vdW-DF2 gives a neutral missing Hf atom in a sheet of PtZrHfS6 (calculated in a cell of 36 atoms) an ionization potential of 6.65 eV.